At the GGA-PBE level, COsTc2 (P-6m2) shows a formation energy of -0.04 eV per atom.
According to HSE06, Pb2CdF6 (Immm) has a formation energy of -2.36 eV per atom.
According to r2SCAN+rVV10, Cu2LiTaTe4 (P-42m) has a formation energy of -0.42 eV per atom.
According to r2SCAN+D4, AsBr2HO (P-1) has a formation energy of -0.75 eV per atom.
According to r²SCAN, BC3N3Sr2 (P1) has a formation energy of -0.43 eV per atom.
At the r2SCAN+rVV10 level, La5Na3Sb6 (R3) shows a formation energy of -1.11 eV per atom.
At the r2SCANh level, orthorhombic perovskite yttrium scandate shows a formation energy of -3.88 eV per atom.
At the r²SCAN level, AsMn2O5 (C2/c) shows a formation energy of -1.75 eV per atom.
At the r2SCAN+rVV10 level, Ac2NCl3 (Ibam) shows a formation energy of -2.60 eV per atom.
At the r²SCAN level, CdInPt2Rb (I-4m2) shows a formation energy of -0.33 eV per atom.
At the r2SCAN+U level, LiNiCl3 (Fddd) shows a formation energy of -1.41 eV per atom.
At the GGA-PBE level, Y3Cu2 (P4/mbm) shows a formation energy of -0.17 eV per atom.
At the r²SCAN level, Gd3Li2Mg13Ru2 (P4/mmm) shows a formation energy of -0.09 eV per atom.
At the r²SCAN level, AsNaO6Os (P312) (non-spin-polarized) shows a formation energy of -1.30 eV per atom.
At the r²SCAN level, Ni6GaSi2 (P-62m) shows a formation energy of -0.42 eV per atom.
At the r2SCAN+U level, Li2O9SV2 (Fmm2) (non-spin-polarized) shows a formation energy of -2.13 eV per atom.
According to r²SCAN, As4O12Si3 (R3) has a formation energy of -2.03 eV per atom.
At the GGA-PBE level, Cs3MnTe3 (P63/m) shows a formation energy of -0.70 eV per atom.
According to r2SCAN+U, RbCuCoF7 (P21) has a formation energy of -2.19 eV per atom.
According to r2SCAN+U, Ag2O4V (C2/m) has a formation energy of -1.28 eV per atom.
According to r²SCAN, GeLi2Ni3 (R-3m) has a formation energy of -0.22 eV per atom.
According to r²SCAN, Co2Ni3Se8Zn3 (P-4) has a formation energy of -0.44 eV per atom.
At the r2SCAN+U level, CaFe3O6 (R3) shows a formation energy of -1.90 eV per atom.
At the r2SCAN+rVV10 level, BaInLiSb2 (I-4m2) shows a formation energy of -0.83 eV per atom.